compound  space group  functional  remark  result
Rb3TeSe2  P-62m  r2SCAN+rVV10  or more  electron effective mass in the heaviest direction 50 m0
In5Te6  C2/m  the bands' velocities (r2SCAN, with PBEsol's spin-orbit correction)  -  plasma frequency (r2SCAN, with any SOC correction) 3.85 eV
Sc2ZrC2  R-3m  r2SCAN meta-GGA  -  mass density 4.19 g/cm³; decomposition energy (negative if stable) 8 meV atom⁻¹; cohesive energy of the solid 6.54 eV per atom; total density of states (TDOS) at EF 0.41 per eV per atom
ZrTa3N6  P21/m  r2SCAN meta-GGA  -  net magnetic moment μ 0.00 μB per atom
Li5Mg2Ag5(1 0 0) surface  C2/m  r2SCAN meta-GGA  -  workfunction 3.12 eV
Cd2ZnS3  Cmc21  HSE06 hybrid DFT  -  computed band gap 2.50 eV
Ba3OTe2  Pnma  AMSET (on r2SCAN's bands)  -  electron mobility in the photodiode 16.1 cm² V⁻¹ s⁻¹; hole mobility in the photodiode 8.3 cm² V⁻¹ s⁻¹
Mg4CdSe5  Cmc21  r2SCAN meta-GGA  -  incompressibility 50 GPa